Formula  Space group  System  Functional  E(ε) − E(0) [meV atom⁻¹]  Longitudinal stress in uniaxial tension (+) or compression (−) [GPa]
Ga3AlAs4  P3m1  +1.2% uniaxial strain along [0001]  SevenNet-0+D3(BJ) (machine-learned potential)  1.028  1.200